First-principles data

the reaction Pt(CH3)(cod)* → Pt(cod)* + CH3* on Si-terminated PtSi(011) (axes b < a < c) (cod: 1,5-cyclooctadiene) was studied in rev-vdW-DF2, where its Pt-C bond length in the transition state (breaking bond) equals 2.40 Å, its absolute value of the transition-state imaginary frequency, frozen slab equals 81 1/cm, its Q_ads^TS (Bader, net) equals -0.79 e and its E_ZPE(TS) − E_ZPE(IS) equals -0.03 eV.